First-principles data

* Sn5Se7 (C2/m): r2SCAN+rVV10 elastic tensor component C44 16.5 GPa, elastic tensor component C55 16.7 GPa, elastic tensor component C66 26.3 GPa, elastic tensor component C15 -2.9 GPa, elastic tensor component C25 1.9 GPa, elastic tensor component C35 -1.0 GPa